Simulation summary

We ran r²SCAN on an O atom (bonded to 2 In and 1 Ga; 3.52 Å from the defect) at interstitial H (charge -1; as a hydroxyl; nearest metals In at 2.5 Å, In at 2.7 Å, In at 2.8 Å, Ga at 2.8 Å and Ga at 2.9 Å) in amorphous In-Ga-Zn oxide (In:Ga:Zn = 10:1:1) (remark: such values missed their lab check; a learned potential made the glass; it may ionize in a larger cell; metals trap two of the electrons, and in HSE06 such forms are almost never as stable as charge +1) and found that its ¹⁷O QCC (C_Q) is 4.92 MHz and its ηQ is 0.55.
We ran PBE0-D3(BJ) on r2SCAN+rVV10 geometries on the reaction Si-O + H2 → Si-H + H-O of one molecule with one Si-O bond in amorphous SiOₓ with x = 1.75 (modelled as Si40O70) (at one 1.61 Å bond picked as typical, with the attacked Si bonded to 4 O, and the leaving O to 2 Si at an angle of 123° to the bond) (remark: not checked against measurements; the glass is a bond-switching model) and found that its insertion energy of the intact molecule from the gas phase to a site beside the bond in the empty glass is -0.11 eV.
We ran optB88-vdW//rev-vdW-DF2 on the surface reaction H₂(ad) → 2 H(ad) on Mo(110) with coadsorbed N(CH₃)₂ (4.5 nm⁻²) (1.12 nm² cell) (remark: the same calculation in rev-vdW-DF2 missed its lab check on clean surfaces' barriers; the layer rearranges into a higher form than its reference, and a lower one may exist; any barrier to entering the layer is left out; no saddle, as the path falls straight to the products) and found that its Ea,app along the proposed path (gas-phase reactant as reference) is 0.02 eV.
When a Zn atom (bonded to 4 O; to 5 O without the defect; 2.10 Å from the defect) at an O vacancy (charge 0; the missing O was bonded to 1 In, 1 Ga and 2 Zn; nearest metals Ga at 1.5 Å, Zn at 1.7 Å, Zn at 2.1 Å, In at 2.4 Å and Zn at 3.4 Å) in a-In–Ga–Zn–O with cation ratio In:Ga:Zn = 4:2:3 is calculated with LAK on r2SCAN geometries (remark: such values missed their lab check; a learned potential made the glass), the ⁶⁷Zn quadrupole coupling C_Q (eQV_zz/h) is -21.5 MHz.